First-principles data

- layer of atomic O on the Al-terminated γ-TiAl(110) surface, indices of the four-atom cell, 10.2 O atoms/nm²: RPBE on rescaled rev-vdW-DF2 geometries (remark: the same calculation in rev-vdW-DF2 missed its lab check on pure metals) average O adsorption energy referenced to gaseous H2O less H2, negative if exothermic -1.58 eV